Computed values

[a calculation of effective masses (r2SCAN on HSE06+D3's structure, without spin-orbit coupling)] Te2IBr (C2/m): average hole effective mass = 1.20 mₑ, conduction-band density of states effective mass = 0.72 mₑ, electron effective mass in the lightest direction = 0.19 mₑ, heaviest principal electron mass = 5.36 mₑ, vertical energy gap from the conduction band edge to the next band up = 0.12 eV, hole DOS mass = 1.99 mₑ
[r2SCAN, averaged at 300 K] BaZnO2 (P3121): average hole effective mass = 4.03 mₑ
[r2SCAN+rVV10, averaged at 300 K] CaMg5Sb2As2 (P-3m1): average hole effective mass = 0.63 mₑ
[a calculation of effective masses (r2SCAN on HSE06's structure, without spin-orbit coupling)] CdSbAsO6 (P312): average hole effective mass = 4.74 mₑ, conduction-band density of states effective mass = 0.28 mₑ, electron effective mass in the lightest direction = 0.26 mₑ, heaviest principal electron mass = 0.32 mₑ, vertical energy gap from the conduction band edge to the next band up = 3.76 eV, hole DOS mass = 8.67 mₑ
[r2SCAN, averaged at 300 K] SrHfN2 (P4/nmm): average hole effective mass = 0.70 mₑ
[r2SCAN+rVV10, averaged at 300 K] Lu2CCl2 (P3m1): average hole effective mass = 2.50 mₑ
[r2SCAN+rVV10, averaged at 300 K] Na2CuAs (Cmcm): average hole effective mass = 0.61 mₑ
[r2SCAN, averaged at 300 K] ZnGeP2 (Pmc21): average hole effective mass = 0.38 mₑ; vs lab value: ZnGeP2 (I-42d): hole mass 0.5 m_e (260 to 430 K, transport)
[r2SCAN+D4, averaged at 300 K] W2MoTe2Se4 (Amm2): average hole effective mass = 1.15 mₑ
[r2SCAN, averaged at 300 K] orthorhombic HgO: average hole effective mass = 1.37 mₑ
[r2SCAN, averaged at 300 K] PbO (Pbcm): average hole effective mass = 2.301 mₑ
[r2SCAN+rVV10, averaged at 300 K] KInCl2 (Cmcm): average hole effective mass = 0.38 mₑ
[a calculation of effective masses (r2SCAN on HSE06's structure, without spin-orbit coupling)] Ca6SiN2Se (R32): average hole effective mass = 0.42 mₑ, conduction-band density of states effective mass = 0.62 mₑ, electron effective mass in the lightest direction = 0.37 mₑ, heaviest principal electron mass = 0.38 mₑ, vertical energy gap from the conduction band edge to the next band up = 0.00 eV, hole DOS mass = 0.52 mₑ
[r2SCAN+rVV10, averaged at 300 K] Li2BaSnS4 (I-42m): average hole effective mass = 1.04 mₑ
[r2SCAN+rVV10, averaged at 300 K] γ-GaSe (R3m): average hole effective mass = 0.37 mₑ; vs lab value: GaSe (phase not stated): hole mass 0.5 m_e (density-of-states, approximate value, p-type, Hall constant)
[r2SCAN+rVV10, averaged at 300 K] AgFeSe2 (Pmc21): average hole effective mass = 0.88 mₑ
[r2SCAN+rVV10, averaged at 300 K] LiScPdSn (F-43m): average hole effective mass = 0.37 mₑ
[r2SCAN+rVV10, averaged at 300 K] Li3BiS3 (P21/m): average hole effective mass = 0.37 mₑ
[a calculation of effective masses (r2SCAN on HSE06's structure, without spin-orbit coupling)] Cd2GeO4 (I4/mmm): average hole effective mass = 3.03 mₑ, conduction-band density of states effective mass = 0.20 mₑ, electron effective mass in the lightest direction = 0.20 mₑ, heaviest principal electron mass = 0.21 mₑ, vertical energy gap from the conduction band edge to the next band up = 3.18 eV, hole DOS mass = 14.51 mₑ; vs lab value: Cd2GeO4 (amorphous): electron mass 0.33 m_e
[r2SCAN+rVV10, averaged at 300 K] PbNbNBr4 (C2): average hole effective mass = 0.49 mₑ
[r2SCAN+rVV10, averaged at 300 K] NaGe2HO (P-3m1): average hole effective mass = 0.51 mₑ
[PBE, averaged at 300 K] LiLuO2 (I41/amd): average hole effective mass = 1.13 mₑ
[a calculation of effective masses (r2SCAN on HSE06's structure, without spin-orbit coupling)] Mg2GeO4 (Fd-3m): average hole effective mass = 2.55 mₑ, conduction-band density of states effective mass = 0.35 mₑ, electron effective mass in the lightest direction = 0.36 mₑ, heaviest principal electron mass = 0.36 mₑ, vertical energy gap from the conduction band edge to the next band up = 1.50 eV, hole DOS mass = 8.22 mₑ
[r2SCAN+rVV10, averaged at 300 K] NaZn2GaTe4 (I-42m): average hole effective mass = 0.69 mₑ
[r2SCAN, averaged at 300 K] palmierite-type Pb3V2O8: average hole effective mass = 1.96 mₑ
[a calculation of effective masses (r2SCAN on HSE06's structure, without spin-orbit coupling)] CrVO4-type GaPO4 (Cmcm): average hole effective mass = 1.68 mₑ, conduction-band density of states effective mass = 0.40 mₑ, electron effective mass in the lightest direction = 0.40 mₑ, heaviest principal electron mass = 0.40 mₑ, vertical energy gap from the conduction band edge to the next band up = 4.03 eV, hole DOS mass = 1.81 mₑ
[r2SCAN+rVV10, averaged at 300 K] Sb2Se2S (R-3m): average hole effective mass = 0.19 mₑ
[r2SCAN+rVV10, averaged at 300 K] Li(H2Se)(SeH) (C2/m): average hole effective mass = 1.27 mₑ
[r2SCAN+rVV10, averaged at 300 K] BiBr3 (R-3c): average hole effective mass = 0.38 mₑ
[r2SCAN, averaged at 300 K] ullmannite-type IrSbSe: average hole effective mass = 0.45 mₑ
[a calculation of effective masses (r2SCAN on HSE06+D3's structure, without spin-orbit coupling)] Ba3H4S5 (P-3m1): average hole effective mass = 2.70 mₑ, conduction-band density of states effective mass = 2.00 mₑ, electron effective mass in the lightest direction = 0.71 mₑ, heaviest principal electron mass = 1.95 mₑ, vertical energy gap from the conduction band edge to the next band up = 0.78 eV, hole DOS mass = 4.02 mₑ
[r2SCAN, averaged at 300 K] SnSe (C2/m): average hole effective mass = 0.30 mₑ; vs lab value: SnSe (orthorhombic, distorted NaCl, Pnma): hole mass 0.15 m_e